DFT results

Crystal & Symmetry & Case & Functional & Remark & Result \\
\hline
amorphous ternary oxide containing indium and gallium in a mole ratio of 1 to 5 & - & O atom (neighbours Ga at 1.88 Å (which has 4 O), Ga at 1.88 Å (3 O), Ga at 1.97 Å (5 O); 2.94 Å from the defect) at an O vacancy (charge +1; the missing O was bonded to 1 In and 2 Ga; nearest metals Ga at 1.8 Å, Ga at 2.0 Å, In at 2.1 Å, Ga at 3.6 Å and Ga at 3.6 Å) & LAK on r²SCAN geometries & a learned potential made the glass; this form is never the stable one in HSE06 & s-orbital spin population in the atom's PAW sphere 0.005 electrons; p-electron spin moment of the atom within its PAW sphere 0.050 electrons \\
ZrO2:Mg (Pca2₁, 3.12% cation-site substitution, 1.56% of O sites vacant for charge balance) & - & (111) film at +2% biaxial strain, one quasi-random Zr31MgO63 cell, single domain, axis 1 the long one and 3 along the polarization as counted from fluorite & r²SCAN+rVV10 & not checked against measurements & substrate-clamped piezoelectric constant d33,f in the out-of-plane direction 1.33 pm/V \\
clean (-111)-oriented monoclinic ZrO2 surface & - & O atom (bonded to Mo, and to Zr of the surface) of intact adsorbed MoO2Cl2, coverage 0.75 per nm² & r²SCAN ΔSCF on r²SCAN+rVV10 geometries & its lab check passed, but had no case like this; at best metastable, as a reacted form is lower & O 1s core-electron binding energy (CEBE) from the adsorbate-free substrate's vacuum level on a scale anchored to one measured line 535.77 eV; O 1s BE shift from the substrate signal 0.62 eV; O 1s BE shift from the substrate line (initial-state part only) 0.74 eV; final-state contribution to the O 1s core-level shift relative to the substrate peak -0.12 eV \\
beta-Ga2O3 & C2/m & chromium incorporated on the gallium sublattice, charge 0, spin 3/2, on the Ga site with 6 O at a mean 2.00 Å, about Cs symmetry, nucleus: Ga with 4 O at 1.83 to 1.86 Å, 3.3 Å from the atom with the most spin & r²SCAN on HSE06 geometries & - & e²qQ/h for ⁶⁹Ga 15.1 MHz; net spin within the atom's Voronoi cell 0.003 electrons \\
*CH3CHCH → *CH2CHCH + *H on theta-CuAl2(001) (Al-terminated) & - & - & r²SCAN+rVV10//rev-vdW-DF2 & the same calculation in rev-vdW-DF2 missed its lab check & reaction barrier measured from the adsorbed reactant 1.28 eV \\
a-InGaZnO (In:Ga:Zn = 1:4:1) & - & Ga atom (bonded to 4 O; 2.54 Å from the defect) at interstitial H (charge -1; as a hydroxyl; nearest metals Ga at 2.4 Å, Ga at 2.5 Å, Ga at 2.9 Å, In at 3.1 Å and Ga at 3.3 Å) & r²SCAN & such values missed their lab check; a learned potential made the glass; metals trap two of the electrons, and in HSE06 such forms are almost never as stable as charge +1 & ⁷¹Ga quadrupolar coupling constant C_Q -12.5 MHz; EFG tensor asymmetry 0.33 \\
a (001) superlattice of rock-salt MgO and BeO & - & 1 and 1 cation planes in turn, stress-free & DFT-LDA & not checked against measurements; the rock-salt cell is probably only metastable & ΔE vs. 0.5 rocksalt MgO + 0.5 wurtzite BeO 505.7 meV per formula unit \\
SiO2 (amorphous, low density) & - & one NH3 molecule & transition-state theory on r²SCAN+rVV10 & not checked against measurements; the glass is a bond-switching model; uncertain by an order of magnitude or more; a real film may be far more permeable; in some cells the top is approximate, as no saddle converged, or what the saddle joins is unconfirmed, or a lower path may be missing, or one of the path's saddles is unconfirmed, so the barrier may be too low & log10 of the permeation coefficient in mol/(m·s·Pa) (low-pressure limit, 200 °C, median of 5 cells) -13.6; log10 of the permeation coefficient in mol/(m·s·Pa) (low-pressure limit, 400 °C, median of 5 cells) -13.8; log10 of the permeation coefficient in mol/(m·s·Pa) (low-pressure limit, 900 °C, median of 5 cells) -13.8 \\
gas-phase dissociation PhCN⁺ → Ph⁺ + CN & - & parent molecule: benzonitrile & ωB97M-V//ωB97X-D3(BJ) & not checked against measurements & reaction energy for dissociation at 0 K 4.55 eV \\
acid ionization [AsO(OH)3](aq) ⇌ H⁺(aq) + [AsO2(OH)2]⁻(aq) & - & - & r²SCAN-D4/SMD//B3LYP-D4 with 12 explicit outer waters & the same calculation in ωB97M-V/SMD missed its lab check; the method's mean absolute error on like measurements is 2.6 log units & dissociation constant (pKa, 25 °C) 2.1 \\
bare Mo(110) & - & MoCl5 adsorbed on a full inhibitor layer of acetic acid (bound by AcOH → C2H3O* + O* + ½ H2; 3.9 per nm²), less one molecule per cell,, 1.54 nm² cell & rev-vdW-DF2//r²SCAN+rVV10 & not checked against measurements & molecular adsorption energy (negative if bound) -3.10 eV \\
layered hexagonal (held flat) Al0.75Sc0.25N with Zn on 18.8% of the cation sites and compensating vacancies on 6.25% of the N sites & - & stress-free, one quasi-random Al27Sc12Zn9N45 cell & HSE06 on r²SCAN+rVV10 geometries & not checked against measurements & ΔEv relative to wurtzite (anion alignment) 0.60 eV; conduction-band offset relative to the wurtzite phase, aligned at the anions 0.24 eV \\
one H2 molecule on free-standing monolayer 1H-WSe2 with two Se vacancies, one in each face and as close as they can be & - & - & RPBE-D3(0) on r²SCAN+rVV10 geometries & r2SCAN+rVV10 missed its lab check on the few such cases measured; the molecule can also react with the sheet & adsorption energy at the physisorption minimum (negative for binding) -0.118 eV \\
XeF2 adsorbed on Ge(100)-(2×1), with one H on each dimer atom & - & coverage 0.78 per nm², reacted: split into Xe (unbound) and 2 × F (on Ge), 2 Xe-F bonds opened & RPBE-D3//r²SCAN+rVV10 & not checked against measurements; other products may be lower & reaction energy for chemisorption from the gas, with reaction at the surface (negative = exothermic) -4.80 eV \\
tetragonal Na2Ca2Ta3O10 & I4/mmm & r2SCAN structure & LAK & - & product of bulk resistivity and electron mean free path for current along a, with constant mean free path 33.4 ×10⁻¹⁶ Ω m²; c-axis ρ₀λ figure of merit in the constant-mean-free-path approximation 66600 ×10⁻¹⁶ Ω m²; resistivity times electron mean free path (same λ for all states, from the directional mean of the conductivity) 50.0 ×10⁻¹⁶ Ω m² \\
e + AlH2Cl → H + AlHCl+ + 2e (dissociative ionization, gas phase) & - & - & ωB97M-V//ωB97X-D3(BJ) & not checked against measurements & thermodynamic threshold energy at 0 K 10.92 eV \\